Calculations on the cobalt iridium silicide CoIr2Si6 (space group P-3m1, No. 164) (on the lattice of CoNi2Si6) with rSCAN yield a density of states within about 0.2 eV of the Fermi level of 0.258 states/eV per atom.

With PBEsol, we obtain for intermetallic CoPdNi2 (space group C2/m, No. 12) (+2% uniaxial strain along [100]) a density of states within about 0.2 eV of the Fermi level of 1.188 states/eV per atom, a mean Fermi velocity of 2.683 10⁵ m/s, a spin polarisation near the Fermi level of -74.34 %, a largest spin moment on one atom of 1.832 μB, an energy relative to the unstrained cell of 4.127 meV/atom and a uniaxial stress, positive in tension of 5.710 GPa.

With rSCAN, we obtain for CHf2N2Zr2 (space group R3m, No. 160) (+0.75% biaxial strain in the (0001) plane) a density of states within about 0.2 eV of the Fermi level of 0.439 states/eV per atom.

Calculations on the calcium lanthanum chromium oxide CaLa2CrO6 (space group R-3, No. 148) with PBE yield a density of states within about 0.2 eV of the Fermi level of 0.575 states/eV per atom, a spin polarisation near the Fermi level of 100 % and a largest spin moment on one atom of 1.753 μB.

With PBEsol, we obtain for TiMo3N4 (space group P-6m2) a density of states within about 0.2 eV of the Fermi level of 0.443 states/eV per atom.

Calculations on Ag (space group Fm-3m) (+3.6% uniaxial strain along [110]) with SCC-DFTB (tight binding) (remark: doubtful: the differences between the cells may be largely numerical noise or rounding) yield a density of states within about 0.2 eV of the Fermi level of 0.340 states/eV per atom and a mean Fermi velocity of 11.65 10⁵ m/s.

With PBEsol, we obtain for indium metal (space group P63/mmc, No. 194) (remark: doubtful) a density of states within about 0.2 eV of the Fermi level of 0.448 states/eV per atom and a mean Fermi velocity of 12.03 10⁵ m/s.

Calculations on WP (space group Fm-3m) with r2SCAN yield a density of states within about 0.2 eV of the Fermi level of 0.968 states/eV per atom and an energy relative to the WC type structure of 859.5 meV/atom.

With LDA, we obtain for C3GeSi3Sn (space group P3m1, No. 156) (-1.6% uniaxial strain along [11-20]) a density of states within about 0.2 eV of the Fermi level of 0.139 states/eV per atom.

Calculations on intermetallic FeCu2 (space group Fm-3m, No. 225) with r2SCAN yield a density of states within about 0.2 eV of the Fermi level of 0.732 states/eV per atom, a spin polarisation near the Fermi level of -61.55 % and a largest spin moment on one atom of 2.956 μB.

With PBE, we obtain for iron monotelluride (space group P63/mmc, No. 194) (remark: not the ground state) a density of states within about 0.2 eV of the Fermi level of 1.999 states/eV per atom.

Calculations on MoCrSi2 (space group P21) (+0.8% biaxial strain in the (100) plane) with TPSS yield a density of states within about 0.2 eV of the Fermi level of 0.897 states/eV per atom.